| Formula | Space group | Theory | Result |
|---|---|---|---|
| elpasolite Cs2NaScF6 | Fm-3m | r²SCAN+rVV10 | D$_{calc}$ 4.44 g cm⁻³; energy relative to competing phases -40 meV/atom; cohesive energy of the solid 4.86 eV atom⁻¹ |
| CsFI | I4/mmm | r²SCAN | volume per atom 34.5 A^3/atom |
| tin arsenide (Sn$_3$As$_2$) | R$\bar{3}$m | r²SCAN | D$_{calc}$ 6.53 g cm⁻³; energy relative to competing phases 36 meV/atom; cohesive energy of the solid 3.13 eV atom⁻¹; DOS(E$_F$) 0.275 per eV per atom |
| lithium nickel oxide (Li$_2$NiO$_3$) | C2/m | r²SCAN | magnetization M 0.00 Bohr magnetons per atom |
| rubidium cobalt oxide (Rb$_2$CoO$_3$) | C2/m | r²SCAN+U | D$_{calc}$ 4.02 g cm⁻³; energy relative to competing phases 44 meV/atom |
| thorium iridium boride (ThIr$_3$B$_2$) | P6/mmm | r²SCAN | maximum atomic magnetic moment μ$_{max}$ 0.11 μ_B; volume magnetization μ$_{0M}$ 0.03 T; magnitude of the spin polarisation P at the Fermi energy 11 % |
| intermetallic Zr$_2$Nb$_5$Rh$_6$ | R$\bar{3}$m | r²SCAN | magnetization M 0.00 Bohr magnetons per atom |
| GePS | P222$_1$ | HSE | calculated direct gap E$_g$^dir 2.60 eV |